crystal, symmetry, system, method, remark, result
Pb5Sc6, "Ibam, no. 72", "r²SCAN geometry, c < a < b setting", r²SCAN + Boltzmann transport with a constant mean free path, this method missed its lab check, apparent carrier density from the size of the mean Hall coefficient at 295 K 0.780 ×10²² cm⁻³; Hall mobility at 295 K per nm of mean free path 1.89 cm²/(V s)
Ru(0001) with a quarter monolayer of atomic oxygen adsorbed at hcp hollows in a (2×2) arrangement, -, "N atom (in C6H18N3Ti; bonded to 2 C and Ti; one of 2 alike) of the adsorbed product of the step Ti(NMe2)4 → Ti(NMe2)3* + NMe2*, adsorbed at a surface density of 0.99 × 10¹⁴ per cm²", r²SCAN ΔSCF on r²SCAN+rVV10 geometries, not checked against measurements; the product may have lower forms; the hole is probably overscreened in this small cell, "core-level N 1s binding-energy shift (relative to N bonded to 2 C and Ti in gaseous Ti(NMe2)4, after adding the adsorbate-free surface's work function) 0.09 eV; final-state (screening) part of the N 1s shift (relative to N bonded to 2 C and Ti in gaseous Ti(NMe2)4, after adding the adsorbate-free surface's work function) -1.67 eV"